| compound | space group | case | theory | remark | result |
|---|---|---|---|---|---|
| triclinic ordered Hf$_{0.875}$Ti$_{0.125}$O$_{2}$ | P1, no. 1 | titanium self-interstitial, in the growth environment that most promotes this defect | r²SCAN with HSE06 band edges | further charges may be stable | formation energy (charge +4, Fermi level at VBM) -9.81 eV; formation energy (charge +3, Fermi level at VBM) -6.99 eV; formation energy (charge +2, Fermi level at VBM) -3.49 eV |
| tetragonal MnPr$_{2}$BaS$_{5}$(101) slab | I4/mcm, no. 140 | terminated by a half-occupied layer of S, with S and Pr beneath | DFT-r2SCAN | 4f moments left out | μ$_{loc}$ (topmost Mn atoms) 4.00 Bohr magnetons |
| SrCuO2(O2) | P-1 | (001) surface, ending in O over O and SrO, from the bulk band edges | DFT-HSE06 | - | E$_{vac}$ − E$_{CBM}$ 3.5 eV |
| zinc-blende GaAs | F-43m | C on As's site next to a vacancy of As | DFT-HSE06 | - | metastable trap level E$_{t}$ − E$_{v}$ (+1/+2) 0.49 eV; metastable trap depth E$_{c}$ − E$_{t}$ (+1/+2) 0.86 eV; metastable trap level E$_{t}$ − E$_{v}$ (0/+1) 0.08 eV; metastable donor ionization energy (0/+1) 1.27 eV; metastable acceptor ionization energy (−1/0) 1.16 eV; metastable trap depth E$_{c}$ − E$_{t}$ (−1/0) 0.19 eV |
| SiC | - | B migration by the vacancy mechanism, 3C, on Si's site, paired with a vacancy of Si, charge 0, unpaired electrons: 1 | RPA+ on r²SCAN's orbitals | r2SCAN's gap at that k-point is only 0.42 eV in one structure, and the RPA is unsure at small gaps; The program warned of lost_moment; this method missed its lab check | ΔE$_{m}$ for three-dimensional migration 7.69 eV |
| Cu2NiF5 | Cmcm | (001) surface, ending in Cu over F | DFT-r2SCAN | - | vacuum work function 5.7 eV |
| trigonal Cu$_{2}$ZrP$_{2}$(10$\bar{1}$1) slab | P$\bar{3}$m1, no. 164 | Cu-terminated, with P beneath | DFT-r2SCAN | - | isotropic part of the surface stress tensor (positive for tension) -0.2 N/m |
| monoclinic HfO$_{2}$ | - | hydrogen-fluorine pair ($\mathrm{H_{i}}$–$\mathrm{F_{i}}$) | DFT-HSE06 | F_i–H_i can rearrange into a lower defect; F_i can rearrange into a lower defect | association energy (E$_{F}$ = E$_{v}$ + E$_{g}$/2, positive means attraction) 0.70 eV; association energy (n-type limit, E$_{F}$ = E$_{c}$, positive means attraction) -0.08 eV |
| orthorhombic Ni$_{5}$CaSi$_{2}$(011) slab | Immm, no. 71 | Ni-terminated, with Si beneath | DFT-r2SCAN | - | vacuum work function 4.5 eV |
| monoclinic W$_{3}$Eu$_{2}$O$_{12}$(010) slab | C2/c, no. 15 | terminated by 4 O, with 2 O beneath | DFT-r2SCAN | - | specific surface energy 0.5 J m⁻² |
| monoclinic C$_{16}$H$_{6}$O$_{8}$Pb$_{2}$ | C2/m, no. 12 | lead vacancy, at the chemical potentials of the host's decomposition phases | r²SCAN+rVV10 with HSE06 band edges | further charges may be stable | formation energy with the Fermi level at midgap 3.18 eV |
| M-TaYO$_{4}$ | - | hydrogen in an interstitial position | DFT-HSE06 | - | trap level E$_{t}$ − E$_{v}$ (−1/+1) 4.15 eV; trap depth E$_{c}$ − E$_{t}$ (−1/+1) 1.56 eV |